Calculated properties

* orthorhombic tridymite (SiO$_{2}$) (space group C222$_{1}$), uniaxial strain ∥ [100]: -1%: hybrid DFT (HSE06) m$_{e}$* 0.54 m_e [experiment: SiO2 (amorphous): electron mass = 0.5 m_e (film, tunnelling effective mass, thermally grown thin oxide, Fowler-Nordheim tunnelling)]
* BaCdAsF (space group P4/nmm), +1.5% strain along [001], no Poisson relaxation: DFT (LDA) m$_{e}$* 0.23 m_e
* chalcopyrite CuGaTe$_{2}$ (space group I-42d): DFT (r2SCAN) m$_{e}$* 0.07 m_e
* W2S3Se (space group Cm), +1.2% biaxial strain in the (100) plane: rev-vdW-DF2 m$_{e}$* 0.55 m_e
* Mg4SnSe5 (space group R-3m), +1.12% shear strain between [0001] and [11-20]: DFT (r2SCAN) (remark: doubtful) m$_{e}$* 0.29 m_e
* NaHSe (space group P2$_{1}$/m): hybrid DFT (HSE06) m$_{e}$* 0.28 m_e
* Ar (space group Fm-3m), pressure: 4.5 GPa: r²SCAN+D3(BJ) m$_{e}$* 0.47 m_e [experiment: Ar (solid, Fm-3m) at ambient pressure: electron mass = 0.45 m_e (from Wannier series of CH3I impurity, impurity exciton spectra)]
* CsRbSn$_{2}$O$_{3}$ (space group R-3m), +2.4% [1-100]/[0001] shear strain: MS2 m$_{e}$* 0.32 m_e
* YMgAsO (space group P4/nmm): DFT (LDA) (remark: doubtful) m$_{e}$* 0.32 m_e
* CS$_{2}$ (space group Pbcn), pressure: 1.5 GPa: r²SCAN+D3(BJ) (remark: doubtful) m$_{e}$* 1.08 m_e
* Ca$_{2}$Ge$_{3}$O$_{8}$ (space group C2/m): DFT (r2SCAN) m$_{e}$* 0.38 m_e
* Cs2Li4UO6 (space group P-3m1): hybrid DFT (HSE06) m$_{e}$* 5.21 m_e
* Ba4Zr3O10 (space group I4/mmm), at 12 GPa: DFT-PBEsol m$_{e}$* 0.48 m_e
* BaAl$_{2}$SnO$_{6}$ (space group R-3): HLE16 m$_{e}$* 0.59 m_e
* C$_{2}$As$_{2}$F$_{12}$N$_{2}$Te$_{4}$ (space group P2$_{1}$/c): HSE06+D3 (remark: doubtful) m$_{e}$* 3.64 m_e
* WCl6 (space group R-3), +4.5% shear strain between [1-100] and [11-20]: HSE06+D3 (remark: doubtful) m$_{e}$* 1.35 m_e
* ordered Na$_{0.5}$Li$_{0.5}$NbS$_{2}$ (space group P-3m1): DFT (r2SCAN) m$_{e}$* 0.61 m_e
* C$_{16}$H$_{11}$N$_{3}$ (space group P-1): rVV10 m$_{e}$* 5.42 m_e
* ordered AlSe$_{0.5}$S$_{0.5}$ (space group P2/m): DFT (r2SCAN) m$_{e}$* 1.17 m_e
* YF$_{3}$ (space group P6$_{3}$/mmc): BEEF-vdW (remark: doubtful) m$_{e}$* 2.86 m_e
* ordered Ga$_{0.2}$Al$_{0.8}$As$_{0.2}$Sb$_{0.8}$ (space group Imm2), pressure: 1 GPa: revTPSS m$_{e}$* 0.12 m_e
* AgCd$_{2}$AlSe$_{4}$ (space group I-42m): DFT (r2SCAN) m$_{e}$* 0.13 m_e
* CaFeCl$_{5}$ (space group C2/c): hybrid DFT (HSE06) (remark: not the ground state; doubtful) m$_{e}$* 1.00 m_e
* CuAgBiO$_{3}$ (space group Pc): HSE12s+SOC m$_{e}$* 0.63 m_e